formula & case & functional & remark & ΔE_seg (reference: same defect in bulk CoSi, negative = segregation favored) [eV] \\
\hline
diffusion of the interstitial N along the coincidence interface of B20 CoSi(001) with Ti-terminated TiN(111) & 6:15 surface unit cells, twist angle 0°, in-plane strain in TiN of 1.5% and -2.4% & PBEsol & the same calculation in r2SCAN missed its lab check; an idealized interface; not relaxed in its magnetic state; the interface was relaxed in a higher electronic state & -3.71 \\